Crystal & Space group & Method & Result & lab value \\
\hline
defect chalcopyrite CdIn2Se4 & I-4 & HSE & theoretical direct band gap 1.85 eV & smallest direct gap = 1.49 eV (β, absorption edge) \\
Sr$_{3}$Al$_{2}$O$_{6}$ & No. 139 & HSE & theoretical direct band gap 3.90 eV; density ρ 4.85 g/cc; energy above the convex hull of competing phases 56 meV atom⁻¹ & Sr3Al2O6 (Pa-3): band gap = 6.3 eV \\
ZnAlON & No. 31 & r²SCAN+rVV10 & theoretical direct band gap 2.69 eV & - \\
Li$_{2}$ZnSnTe$_{4}$ & No. 121 & HSE & theoretical direct band gap 1.39 eV & - \\
Sn$_{6}$SiO$_{8}$ & No. 216 & HSE & theoretical direct band gap 2.56 eV & - \\
Pb$_{3}$P$_{4}$O$_{13}$ & No. 2 & HSE & theoretical direct band gap 5.49 eV; theoretical band-gap energy (incl. SOC) 4.99 eV; density ρ 5.56 g/cc; energy above the convex hull of competing phases 3 meV atom⁻¹ & - \\
CuAlGeSe$_{4}$ & No. 82 & HSE & theoretical direct band gap 2.09 eV; theoretical band-gap energy (incl. SOC) 1.94 eV & CuAlGeSe4 (tetragonal): band gap = 2.25 eV \\
MgZn3Se4 & P-43m & HSE & theoretical direct band gap 2.64 eV; theoretical band-gap energy (incl. SOC) 2.50 eV & - \\